First-principles data

According to DFT (r2SCAN), tetragonal Li2Mg2IrAuIn2 in P-4m2 has an enthalpy of formation of -0.48 eV atom⁻¹.
According to r2SCAN shifted to the HSE06 gap, monoclinic KLaPdO3 in C2/m has a refractive index n for 589 nm light polarised at 4° to the c axis of 2.03, a refractive index at 589 nm nearly normal to the bc plane of 2.30 and a nb(589 nm) of 2.42.
At the DFT (r2SCAN) level, orthorhombic V2FeRh3 in Cmmm shows a real relative permittivity (n² − k²) at 633 nm of -2.8 and an optical dielectric constant (imaginary part, 633 nm) of 44.
At the hybrid DFT (HSE06) level, V3S4 in C2/m shows an electron band mass of 0.74 mₑ.